With transition-state theory on ωB97M-V//r²SCAN+rVV10, we obtain for pentanenitrile adsorbed on SiOCH, modeled as methylated amorphous SiO2 with 2.8 Si-CH3 and 1.4 OH per nm² (supercell area 1.45 nm², p_gas = 10 Pa) (remark: not checked against measurements; one patch of a glass that a learned potential made; the slab may have a lower form) a log10(equilibrium coverage) of the molecularly adsorbed species at 250 °C, as a fraction of sites and with reactions neglected of -5.1.